Simulation summary

[r²SCAN] K2Cu2SeTe [P4mm]: energy of formation = -0.67 eV/atom
[LAK] intermetallic AuPdSn2 [P-31m] (remark: doubtful: it includes the strain energy of another functional's geometry): energy of formation = -0.10 eV/atom
[PBE] Cd2SeSO8 [Pm]: energy of formation = -1.10 eV/atom
[LDA] InGa2AlSb4 [R3m] (remark: doubtful: it includes the strain energy of another functional's geometry): energy of formation = -0.09 eV/atom
[SCAN] Ag2PbSnS4 [C2/m] (remark: doubtful: it includes the strain energy of another functional's geometry): energy of formation = -0.33 eV/atom
[MACE-MPA-0 (machine-learned potential)] CuPt-ordered AlGaAs2: energy of formation = -0.42 eV/atom
[MACE-MPA-0 (machine-learned potential)] intermetallic WMo3 [R-3m]: energy of formation = 0.00 eV/atom
[PBEsol+D3(BJ)] Ga4N3P [P-6m2] (remark: doubtful: it relaxed to a cell whose proportions differ from the given one's by over 8%): energy of formation = 0.44 eV/atom
[PET-OMat-S (machine-learned potential)] SnGeS2 [P1] (remark: doubtful: it includes the strain energy of another functional's geometry): energy of formation = -0.35 eV/atom
[PBEsol] HfO2 [P42/nmc]: energy of formation = -3.52 eV/atom; vs experiment: HfO2 (monoclinic, P21/c): formation enthalpy = -1144.7 kJ/mol (298 K)
[r²SCAN] Ba2ZrTaO6 [P4/mmm]: energy of formation = -3.41 eV/atom
[PBE+D3(BJ)] Pt4S3Se3Te2 [Pm]: energy of formation = -0.22 eV/atom
[r²SCAN] Sn2SO5 [C2/m]: energy of formation = -1.45 eV/atom
[r²SCAN] SnPbGe2P2As2 [Cm]: energy of formation = 0.08 eV/atom
[r²SCAN] Cd2AsCl [R3m] (remark: doubtful: it includes the strain energy of another functional's geometry): energy of formation = -0.50 eV/atom
[r²SCAN] Mg4Hg3O7 [R-3m] (remark: doubtful: it includes the strain energy of another functional's geometry): energy of formation = -1.71 eV/atom